DFT results

r2SCAN run on interstitial B at the coincidence interface of tetragonal MoSi2(110) with TiN(001), most stable site, one solute atom per 1.06 nm², matched at 6:12 surface cells, rotated by 1.7°, TiN strained by 2.7% and -3.8% (remark: an idealized interface, with no sites tried inside the TiN) finished: d_min(B-N) at the B solute = 1.45 Å, Bader charge of the boron solute = -0.67 e, boron solute atomic volume from Voronoi analysis = 9.4 Å3